Task: estimate the DFT (PBEsol) result for the (110) surface of Y4ZnAl3 (P4/mmm) (12.4 Å film).
Answer: average DOS within approximately ±0.2 eV of the Fermi level 0.634 states/eV per atom

Q: What does DFT (PBEsol) give for the (001) surface of LiUN2 (I41/amd) (11.0 Å film)?
A: The average DOS within approximately ±0.2 eV of the Fermi level is 0.999 states/eV per atom, the degree of spin polarisation around E_F is 96.63 % and the maximum spin magnetic moment on a single atom is 0.870 Bohr magnetons.

Task: estimate the r2SCAN+SOC result for Ta5VMo4 (P4/mmm, tetragonal).
Answer: average DOS within approximately ±0.2 eV of the Fermi level 0.880 states/eV per atom

Q: What does HISS give for Zr2AgAl2(100) (P4/mbm, tetragonal) (6.6 Å thick)?
A: The average DOS within approximately ±0.2 eV of the Fermi level is 0.780 states/eV per atom.

Task: estimate the DFT (PBEsol) result for a slab cut parallel to the (110) plane of TiRu2Ge (approx. thickness 8 Å, Sn instead of the outermost Ge).
Answer: average DOS within approximately ±0.2 eV of the Fermi level 0.613 states/eV per atom

Task: estimate the DFT (LDA) result for Pd3In(0001) (P6_3/mmc, hexagonal) (20.4 Å thick).
Answer: average DOS within approximately ±0.2 eV of the Fermi level 0.804 states/eV per atom

Task: estimate the r2SCAN+SOC result for the (101) surface of Zr4GaSi (P4/mcc) (8.3 Å film).
Answer: average DOS within approximately ±0.2 eV of the Fermi level 0.876 states/eV per atom

Task: estimate the DFT (PBEsol) result for HfCo2B2(100) (I4/mmm, tetragonal) (5.1 Å thick).
Answer: average DOS within approximately ±0.2 eV of the Fermi level 0.696 states/eV per atom

Q: What does DFT (r2SCAN) give for IrCo2Al(110) (P4/mmm, tetragonal) (9.2 Å thick)?
A: The average DOS within approximately ±0.2 eV of the Fermi level is 0.571 states/eV per atom, the degree of spin polarisation around E_F is -41.29 % and the maximum spin magnetic moment on a single atom is 1.834 Bohr magnetons.

Q: What does hybrid DFT (HSE06) give for the (010) surface of Nb5Cr (Cmmm) (6.7 Å film) (remark: doubtful)?
A: The average DOS within approximately ±0.2 eV of the Fermi level is 0.877 states/eV per atom.

Q: What does DFT (LDA) give for Zr8Au(100) (I4/mmm, tetragonal) (14.3 Å thick)?
A: The average DOS within approximately ±0.2 eV of the Fermi level is 1.331 states/eV per atom.

Task: estimate the DFT (r2SCAN) result for IrRh4Al5 (P4/mmm, tetragonal).
Answer: average DOS within approximately ±0.2 eV of the Fermi level 0.222 states/eV per atom

Task: estimate the HISS+SOC result for HfPtNiIn(110) (F-43m, cubic) (4.5 Å thick).
Answer: average DOS within approximately ±0.2 eV of the Fermi level 0.615 states/eV per atom

Q: What does hybrid DFT (HSE06) give for a slab cut parallel to the (10-10) plane of MgPdGa (≈8-Å-thick layer with the outermost Ga substituted by In, indices in the ordered crystal's lattice basis)?
A: The average DOS within approximately ±0.2 eV of the Fermi level is 0.341 states/eV per atom.

Task: estimate the PBEsol+SOC result for VAu3(0001) (P6_3/mmc, hexagonal) (4.6 Å thick) (remark: not the ground state).
Answer: average DOS within approximately ±0.2 eV of the Fermi level 1.269 states/eV per atom, maximum spin magnetic moment on a single atom 2.367 Bohr magnetons and magnitude of the largest atomic orbital magnetic moment 0.129 Bohr magnetons

Q: What does DFT (r2SCAN) give for the (110) surface of MgCo5Ga4 (P4/mmm) (8.1 Å film) (remark: doubtful)?
A: The average DOS within approximately ±0.2 eV of the Fermi level is 0.516 states/eV per atom, the degree of spin polarisation around E_F is -12.09 % and the maximum spin magnetic moment on a single atom is 1.682 Bohr magnetons.

Task: estimate the DFT (r2SCAN) result for L10 VRh(101) (4.3 Å thick) (remark: doubtful: the cells may differ in a second way, such as a distortion that only some of them made, so their differences needn't come from the stated change).
Answer: average DOS within approximately ±0.2 eV of the Fermi level 1.637 states/eV per atom

Q: What does hybrid DFT (HSE06) give for BaAu2SnSb (I-4m2)?
A: The average DOS within approximately ±0.2 eV of the Fermi level is 0.300 states/eV per atom.

Q: What does r2SCAN+rVV10 give for the (110) surface of Co4Pt5Zn (P4/mmm) (5.7 Å film)?
A: The average DOS within approximately ±0.2 eV of the Fermi level is 0.720 states/eV per atom and the maximum spin magnetic moment on a single atom is 2.279 Bohr magnetons.

Q: What does hybrid DFT (HSE06) give for Hf5CoZn4(110) (P4/mmm, tetragonal) (6.8 Å thick)?
A: The average DOS within approximately ±0.2 eV of the Fermi level is 0.553 states/eV per atom.

Task: estimate the DFT (r2SCAN) result for Eu2O2S(10-11) (P-3m1, trigonal) (8.9 Å thick).
Answer: average DOS within approximately ±0.2 eV of the Fermi level 0.641 states/eV per atom, degree of spin polarisation around E_F 99.97 % and maximum spin magnetic moment on a single atom 6.169 Bohr magnetons

Task: estimate the r2SCAN+D3(BJ) result for a 2D slab of ordered W0.5Mo0.5Te2 (Pmn2_1, orthorhombic) (1L).
Answer: average DOS within approximately ±0.2 eV of the Fermi level 0.133 states/eV per atom

Q: What does DFT (LDA) give for Sc2Ru3Al (Cmmm)?
A: The average DOS within approximately ±0.2 eV of the Fermi level is 0.875 states/eV per atom.

Task: estimate the hybrid DFT (HSE06) result for Ba2Ca3Ag2 (C2/m, monoclinic).
Answer: average DOS within approximately ±0.2 eV of the Fermi level 0.725 states/eV per atom

Q: What does DFT (r2SCAN) give for the (110) surface of Ag4TeSe5 (I4/m) (12.3 Å film)?
A: The average DOS within approximately ±0.2 eV of the Fermi level is 0.488 states/eV per atom.

Q: What does rev-vdW-DF2 give for Zr4Ru (I4/m, tetragonal)?
A: The average DOS within approximately ±0.2 eV of the Fermi level is 1.140 states/eV per atom.

Task: estimate the DFT (r2SCAN) result for Ti2WRu(110) (P4/mmm, tetragonal) (4.3 Å thick).
Answer: average DOS within approximately ±0.2 eV of the Fermi level 1.164 states/eV per atom

Task: estimate the optB88-vdW result for Mg2Au3Bi(101) (P4/mmm, tetragonal) (6.3 Å thick) (remark: doubtful).
Answer: average DOS within approximately ±0.2 eV of the Fermi level 0.393 states/eV per atom

Q: What does DFT (PBEsol) give for TiNi3Zn2 (P4/mmm, tetragonal)?
A: The average DOS within approximately ±0.2 eV of the Fermi level is 0.661 states/eV per atom.

Task: estimate the vdW-DF3-opt2 result for ScHfIrCu (F-43m).
Answer: average DOS within approximately ±0.2 eV of the Fermi level 0.692 states/eV per atom and average electron speed at the Fermi level 4.044 10⁵ m/s

Task: estimate the vdW-DF-cx result for SrTaIr2Al (I-4m2, tetragonal).
Answer: average DOS within approximately ±0.2 eV of the Fermi level 0.737 states/eV per atom

Q: What does DFT (PBEsol) give for BaNiSn2(11-20) (R-3m, rhombohedral) (4.3 Å thick)?
A: The average DOS within approximately ±0.2 eV of the Fermi level is 0.913 states/eV per atom.